Hg2Be2S3Te (space group Cm) by PBEsol => volume 21.3 Å³/atom
BaLuP2O8 (space group P-3m1) by r2SCAN => volume 15.6 Å³/atom
BaAlBr6 (space group Fm-3m) by r2SCAN => volume 45.3 Å³/atom
Mn7Pd9 (space group I4/mmm) by r2SCAN => volume 14.8 Å³/atom
MgTaOs2 (space group P4/mmm, #123) by optPBE-vdW => volume 15.9 Å³/atom
ZrMo2SnS8 (space group P2/m), at 4 GPa by GFN1-xTB (tight binding) => volume 17.2 Å³/atom
BaLaTi2S5 (space group P4/mmm) by PBEsol => volume 21.1 Å³/atom
Zn2SSe (space group Cm, #8), ε_[100] = +0.5%, uniaxial by PBEsol => volume 20.8 Å³/atom
Lu8O8H7F (space group R3m), at 10 GPa by r2SCAN+SOC => volume 11.0 Å³/atom
Mn4GeTe5 (space group R-3m, #166) by PET-OMat-S (machine-learned potential) (remark: not the ground state) => volume 24.9 Å³/atom
Cu6CoNi (space group P-6m2, #187) by r2SCAN => volume 11.3 Å³/atom
MnFe2Al4 (space group R-3m, #166), under 5 GPa pressure by PBEsol (remark: doubtful) => volume 12.7 Å³/atom